DFT results

r2SCAN predicts that MnAl2B6 (R-3m) (remark: doubtful) has a ΔH_f of -0.11 eV atom⁻¹.
PBEsol gives Ti4MgZnS8 (F-43m) a ΔH_f of -1.32 eV atom⁻¹.
SevenNet-l3i5 (machine-learned potential) predicts that a 2D sheet of VTe2 has a ΔH_f of -0.33 eV atom⁻¹.
PBE predicts that InGaAl2Se6 (R3) has a ΔH_f of -0.60 eV atom⁻¹.
PBEsol gives PbCdTe2 (P3m1) a ΔH_f of -0.22 eV atom⁻¹.
PBE gives rutile MgF2 (P42/mnm) (remark: doubtful: it includes the strain energy of another functional's geometry) a ΔH_f of -3.42 eV atom⁻¹. Experimentally, it has a formation enthalpy of -268.4 kcal/mol, or -3.88 eV/atom (single crystal, 298.15 K, reaction calorimetry).
PBE gives Ge2BiSb3S8 (C222) a ΔH_f of -0.15 eV atom⁻¹.
PBEsol predicts that Pb2ZrNbO6 (P4/mmm) has a ΔH_f of -2.26 eV atom⁻¹.
PBEsol predicts that rutile (TiO2) (remark: doubtful: it includes the strain energy of another functional's geometry) has a ΔH_f of -3.13 eV atom⁻¹. Measurements on it find a formation enthalpy of -3.26 eV/atom (rutile, 298 K).
TPSS predicts that Ga5P2As3 (R3m) (remark: doubtful: it includes the strain energy of another functional's geometry) has a ΔH_f of -0.36 eV atom⁻¹.
r2SCAN gives CoCuAl5 (Cm) a ΔH_f of -0.19 eV atom⁻¹.
PET-OMat-S (machine-learned potential) predicts that MnPt2Ni9 (P4/mmm) has a ΔH_f of -0.08 eV atom⁻¹.
LDA predicts that Li2BiF5 (I4/m) has a ΔH_f of -2.81 eV atom⁻¹.
PBE gives CuSnAlAs2 (Pmmm) a ΔH_f of 0.19 eV atom⁻¹.
rVV10 predicts that Al2NCl (P3m1) has a ΔH_f of -0.81 eV atom⁻¹.
PET-OMat-S (machine-learned potential) gives LiCd (P-6m2) a ΔH_f of -0.17 eV atom⁻¹.